| Compound | Symmetry | Theory | Crystal density [g cm⁻³] | Energy relative to competing phases [meV atom⁻¹] |
|---|---|---|---|---|
| triclinic AuCrF<sub>7</sub> | P-1 | r²SCAN+U+rVV10 | 5.49 | 12 |